Calculated properties

With optB86b-vdW, we obtain for Al2CCl2 (R-3m) a net magnetic moment μ of 0.00 μ_B/atom.
Calculations on NaVN2 (Pna21) with r²SCAN yield a net magnetic moment μ of 0.00 μ_B/atom.
With r2SCAN+rVV10, we obtain for HfGe2N4 (P-3m1) a net magnetic moment μ of 0.00 μ_B/atom.
With r2SCAN+rVV10, we obtain for Na3TaI2F6 (P-3) a net magnetic moment μ of 0.00 μ_B/atom.